DFT results

When tetragonal LuPaO4 (P4/mmm) is calculated with HSE06, the computed band gap is 3.95 eV.
When Ba4ZnO5 (Imm2) is calculated with HSE06, the computed band gap is 2.60 eV.
We ran r2SCAN+rVV10 on RbY2Te3 (P63/mmc) and found that its computed band gap is 0.00 eV.
When tetragonal Zn15PbSn8Si8P32 (P-4) is calculated with r2SCANh, the computed band gap is 0.63 eV.
When orthorhombic CaSnSe2 (Imma) is calculated with HSE06, the computed band gap is 0.68 eV.
When monoclinic TaNbO5 (P21/m) is calculated with HSE06, the computed band gap is 3.66 eV.
We ran HSE06 on monoclinic Sr3La(CN2)2F5 (Cm) and found that its computed band gap is 5.42 eV.
We ran HSEsol on monoclinic Cs23AlTh12Se36 (Cm) and found that its computed band gap is 1.40 eV.
When cubic LiIn2S3Cl (P4332) is calculated with DD-r2SCANH with spin-orbit coupling, the computed band gap is 3.81 eV.
We ran HSE06 on cubic diamond (carbon) and found that its computed band gap is 5.30 eV. Measurements on it find a band gap of 5.4 eV (diamond, 298 K).
We ran r2SCANh on Bi12AuIn19O48 (P1) and found that its computed band gap is 2.90 eV.
When Sr2AlSi2O6N (P-421m) is calculated with HSE06, the computed band gap is 5.46 eV.